When PdAg2Se(110) (space group Cmcm) (sites: 1) is calculated with RPA, on RPBE's structures, the O adsorption energy (RPA) is 2.35 eV, the OOH adsorption energy (RPA) is 3.93 eV and the ΔE_O* − ΔE_OOH* at the RPA level is -1.58 eV.
We ran RPA, on RPBE's structures on RhHg2(100) (space group P4/mmm) (sites: 1) and found that its O adsorption energy (RPA) is 1.07 eV, its OH adsorption energy (RPA) is 0.14 eV and its ΔE_O* − ΔE_OH* at the RPA level is 0.92 eV.
We ran RPA, on RPBE's structures on RhPb(0001) (space group P6/mmm) (sites: 1) and found that its O adsorption energy (RPA) is 0.58 eV, its OH adsorption energy (RPA) is -0.09 eV and its ΔE_O* − ΔE_OH* at the RPA level is 0.67 eV.
We ran RPA, on RPBE's structures on Pd4Ag3Hg(0001) (space group R-3m) (sites: 1) and found that its O adsorption energy (RPA) is 1.35 eV, its OH adsorption energy (RPA) is 0.57 eV and its ΔE_O* − ΔE_OH* at the RPA level is 0.78 eV.
When Pt2CuAg(0001) (space group R-3m) (sites: 1) is calculated with RPA, on RPBE's structures, the O adsorption energy (RPA) is 1.38 eV, the OH adsorption energy (RPA) is 0.79 eV and the ΔE_O* − ΔE_OH* at the RPA level is 0.59 eV.
When PdAg3(111) (space group Pm-3m) (sites: 1) is calculated with RPA, on RPBE's structures, the O adsorption energy (RPA) is 1.79 eV, the OH adsorption energy (RPA) is 0.45 eV and the ΔE_O* − ΔE_OH* at the RPA level is 1.34 eV.
We ran RPA, on RPBE's structures on NiPtTe2(0001) (space group R3m) (sites: 1) and found that its O adsorption energy (RPA) is 2.26 eV, its OH adsorption energy (RPA) is 0.98 eV and its ΔE_O* − ΔE_OH* at the RPA level is 1.28 eV.
We ran RPA, on RPBE's structures on pyrite-type palladium diarsenide(100) (sites: 1) and found that its O adsorption energy (RPA) is 1.27 eV, its OH adsorption energy (RPA) is 0.18 eV and its ΔE_O* − ΔE_OH* at the RPA level is 1.10 eV.